First-principles data

formula; space group; system; theory; remark; result; experiment
CsThAu4; R3m; -; DFT-r2SCAN; -; ΔH_f -0.53 eV atom⁻¹; -
Sr2MnFeO6; No. 225; -; DFT-r2SCAN; -; "largest atomic magnetic moment 3.12 Bohr magnetons; magnetisation μ_0M 0.73 T; abs(P(E_F)) 88 %; magnetic energy difference ΔE = E_other − E_FM (lowest-energy other order) 8 meV per magnetic atom"; -
Cr3O2Cl2; No. 12; -; r2SCAN+U+rVV10; -; "E_exf 15.9 meV/Å²; exfoliation energy E_exf (dispersion term omitted) 2.1 meV/Å²"; -
SnRu2Mo4Se8; P-1; -; r2SCAN+rVV10; -; "ρ_calc 7.21 g cm⁻³; cohesive energy 4.69 eV atom⁻¹; density of states at the Fermi level 0.464 per eV per atom"; -
orthorhombic antiperovskite Ca3AsN; -; -; DFT-r2SCAN; -; ΔH_f -1.30 eV atom⁻¹; -
Rh3Au/Ru(0001) surface; -; -; VASP (RPBE); -; "lowest second-layer exchange energy 0.50 eV; OH adsorption energy minus the scaling prediction 0.09 eV; overpotential for O₂ reduction 1.07 V"; -
(001) CsSrPd3Sb3 surface; No. 12; -; r2SCAN+rVV10; -; surface energy 0.16 J m⁻²; -
NaOH; No. 36; -; DFT-r2SCAN; -; total magnetic moment per atom 0.00 Bohr magnetons per atom; -
Rb2BeS2; No. 72; P_S defect; the study of a defect (r2SCAN+rVV10, against HSE06's band edges); -; ΔE_f of the defect at midgap under optimal growth conditions for its formation 1.22 eV; -
(210) CsCl-type PdBe surface; -; -; DFT-PBE; -; surface energy 1.78 J m⁻²; -
Pt3Au/Pt(111) surface; -; -; VASP (RPBE); -; "lowest second-layer exchange energy 0.37 eV; OH adsorption energy minus the scaling prediction 0.33 eV; overpotential for O₂ reduction 0.628 V; HER overpotential 0.18 V"; -
LaPtP; No. 109; -; DFT-r2SCAN; -; average volume per atom 21.2 A^3/atom; -
(110) CsCl-type LaCd surface; No. 221; -; DFT-PBE; -; surface energy 0.71 J m⁻²; -
(001) LiBiO3 surface; No. 12; -; r2SCAN+rVV10; -; "semilocal ionization energy 7.16 eV; electron affinity (semilocal DFT) 5.72 eV"; -
litharge (PbO); -; -; HSE06+D3; -; ΔH_f -1.05 eV atom⁻¹; formation enthalpy -219 kJ/mol (litharge, 298 K)
Na-doped SnSe (10^18.35 cm⁻³) grown at 300 °C with an anion share of 0.9; -; -; VASP (PBEsol with hybrid band edges); -; "log10 of the hole concentration in cm⁻³ 18.36; acceptor binding energy 0.00163 eV; dopant chemical potential relative to saturation -0.234 eV"; -
Th3ZrO8; No. 221; -; DFT-HSE06; -; theoretical direct gap E_g^dir 5.21 eV; -
(210) NbOsP surface; No. 62; -; learned potential, on a structure that it relaxed and DFT didn't; -; machine-learning force field (MLFF) adsorption energy ΔE_ads of N at a geometry relaxed only with the MLFF -0.62 eV; -
NdZn2; No. 74; -; DFT-r2SCAN; -; ΔH_f -0.41 eV atom⁻¹; -
(001) γ-TiCu surface; No. 129; -; DFT-PBE; -; WF 4.45 eV; -
solid solution of 48 mol% ZnTe in MgTe, Li-doped at a level of 10^18 cm⁻³, after growth at 500 °C with anion share 1; -; -; VASP (PBEsol with hybrid band edges); in holes, at the solubility limit; base-10 logarithm of the doping limit per cm³ 14.14; -
RbBiF4; No. 123; -; DFT-r2SCAN; -; total magnetic moment per atom 0.00 Bohr magnetons per atom; -
SrCuC; No. 12; -; DFT-r2SCAN; -; average volume per atom 20.6 A^3/atom; -
MgAl6SiC4O4; No. 216; -; DFT-r2SCAN; -; "ρ_calc 3.05 g cm⁻³; energy above the convex hull of competing phases 69 meV per atom; cohesive energy 5.85 eV atom⁻¹"; -